Within r2SCAN meta-GGA, the (101) surface of PtHg in #123 is found to have a surface energy per unit area of 0.88 J/m^2.

Within r2SCAN meta-GGA, the (100) surface of Y$_{3}$Pd$_{5}$ in #63 is found to have a surface energy per unit area of 1.37 J/m^2.

Within r2SCAN meta-GGA, the (0001) surface of YCu$_{8}$ in #166 is found to have a surface energy per unit area of 1.36 J/m^2.

The (100) surface of Ir$_{15}$Ga$_{16}$ in #65 was studied in r2SCAN meta-GGA, where its surface energy per unit area equals 1.32 J/m^2.